Calculated properties

At the DFT-r2SCAN level, the Zn4PS2Br (102) surface (space group I-42m) shows a surface energy per unit area of 0.53 J/m2.

According to DFT-r2SCAN, a nitrogen interstitial in Ca2ScSi2 (space group P4/mbm) has an interstitial nitrogen binding energy of 3.33 eV, a volume change on inserting one N atom of 0.4 Å³ and a net spin moment change of the simulation cell after inserting one nitrogen atom of 0.60 μB.

At the r2SCAN+rVV10 level, Na5TlC12(BH4)2 (space group P-3m1) shows a B0 of 69 GPa.

At the DFT-r2SCAN level, Ru4Si3 (space group Pnma) shows a formation energy of -0.56 eV per atom.

At the DFT-r2SCAN level, LaNi2B2C (space group I4/mmm) shows a formation energy of -0.47 eV per atom.

At the DFT-r2SCAN level, the Hf6Pb3C4 (0001) surface (space group P63/mmc) shows an electron work function of 4.82 eV.

At the r2SCAN+U level, Mn8TiSi15O40 (space group P-1) (remark: the magnetic order is undecided) shows a magnetic moment per atom of 0.00 μB/atom.

According to r2SCAN+rVV10, the (010) surface of Cs2(SH)(SeH) (space group Pm) (remark: perhaps lowered by a distortion) has a surface energy per unit area of 0.23 J/m2.

At the r2SCAN+U level, Ni7Ga2O10 (space group P-1) shows a highest magnetic moment on any atom of 1.68 μB, a volume magnetization μ0M of 0.00 T and an energy by which FM order is favored over the best competing order of -73.1 meV per magnetic atom.

At the DFT-r2SCAN level, the Ca5Ga19Si (120) surface (space group I4) shows an electron work function of 3.98 eV.

According to DFT-r2SCAN, Sc2Hf4Ta2C7 (space group P-3m1) has a formation energy of -0.93 eV per atom.

At the DFT-r2SCAN level, Na2LiSi2B6 (space group P-3m1) shows a B0 of 70 GPa.

According to HSEsol, RbTh2P3 (space group P63/mmc) has a theoretical band gap Eg of 1.31 eV.

At the DFT-r2SCAN level, ordered KMg0.5Zn0.5As (space group Ibam) shows an electronic contribution to the dielectric constant from r2SCAN of 6.83.

According to r2SCAN+rVV10, KIrTe2 (space group R-3m) has a mean atomic volume of 27.7 A^3/atom.

At the DFT-HSE06 level, Sr3GeO (space group P63/mmc) shows a formation energy of -1.41 eV per atom.

According to r2SCAN+rVV10, Ba3GeO (space group Imma) has a formation energy of -1.56 eV per atom.

Experimentally, YF3 (Pnma) has a formation enthalpy of -1718.8 kJ/mol (298 K). According to DFT-r2SCAN, YF3 (space group P-3c1) has a formation energy of -4.46 eV per atom.

At the DFT-HSE06 level, BaLaAlHfO6 (space group R3) shows a theoretical lowest direct bandgap of 5.89 eV and a theoretical Eg^SOC of 5.80 eV.

According to r2SCAN+rVV10, BaHfTe2 (space group P63/mmc) (remark: the magnetic order is undecided) has a highest magnetic moment on any atom of 0.03 μB, a volume magnetization μ0M of 0.01 T and a magnitude of the spin polarization at the Fermi level of 11 %.

At the DFT-r2SCAN level, Cs2NaYI6 (space group P21/c) shows a mean atomic volume of 45.8 A^3/atom.

According to r2SCAN+U+rVV10, TlFe(BO3)(NO3) (space group R3) has a mean atomic volume of 13.4 A^3/atom.

At the DFT-r2SCAN level, L10 MnIr (space group P4/mmm) shows a transport spin polarization (negative if minority spins dominate) of 0.00 %, a smallest unscreened plasma frequency for any polarisation direction of 4.18 eV, a largest principal plasma frequency of 5.55 eV, a resistivity–mean free path product of 10.6 10⁻¹⁶ Ω m², a resistivity times electron mean free path along the axis where the product is smallest of 9.2 10⁻¹⁶ Ω m² and a resistivity–mean free path product along the least favorable axis of 15.5 10⁻¹⁶ Ω m².

According to DFT-r2SCAN, the TiPd3Zn2 (001) surface (space group P2/m) (slab: large) has a r2SCAN-calculated oxygen adsorption energy ΔE_O of 0.52 eV, a ΔE_ads(CO) at the r²SCAN level of -0.77 eV and an E_ads(O) − E_ads(CO) (r²SCAN) of 1.30 eV.